With r2SCAN molecular dynamics, we obtain for a recoiling Ge atom in Ge [Fd-3m] (bonded to 4 Ge, 144-atom cell at 0 K, kicked along [-1 -0.52 -0.09], 43° from pointing at a bonded neighbour, on a line that passes 1.2 Å from the Ge atom 3.8 Å ahead) a peak kinetic energy of the most energetic secondary recoil for a primary recoil of 6.91 eV of 2.1 eV, a peak kinetic energy of the most energetic secondary recoil for a primary recoil of 8.29 eV of 1.7 eV, a peak kinetic energy of the most energetic secondary recoil for a primary recoil of 9.95 eV of 2.0 eV, a peak kinetic energy of the most energetic secondary recoil for a primary recoil of 11.9 eV of 2.2 eV, a peak kinetic energy of the most energetic secondary recoil for a primary recoil of 14.3 eV of 2.4 eV and a peak kinetic energy of the most energetic secondary recoil for a primary recoil of 15.7 eV of 2.2 eV.
Calculations on a struck Ge lattice atom in cubic ordered Si₀.₅Ge₀.₅ [F-43m, No. 216] ([-0.2 -1 -0.57] recoil in a 144-atom cell at 0 K, 4-fold Si coordination, launched 29° from the vector to a bonded neighbour, initial line of flight passing 1.2 Å from the Si atom 2.1 Å ahead) with r2SCAN molecular dynamics yield a peak kinetic energy of the most energetic secondary recoil for a primary recoil of 20.6 eV of 6.0 eV, a peak kinetic energy of the most energetic secondary recoil for a primary recoil of 22.6 eV of 6.5 eV and a peak kinetic energy of the most energetic secondary recoil for a primary recoil of 24.8 eV of 7.1 eV.